DFT results

4H-silicon carbide, Mo replacing Si, 4H polytype, charge -1, spin 3/2, on the quasi-cubic site of Si, about Cs symmetry, nucleus: Si with 4 C at 1.85 to 1.92 Å, 3.12 Å from the atom with the most spin by hybrid DFT (HSE06) (remark: the isotropic part lacks core polarization) => ²⁹Si isotropic hyperfine coupling constant -16.1 MHz, anisotropic ²⁹Si hyperfine constant b (A∥ = a + 2b) -0.74 MHz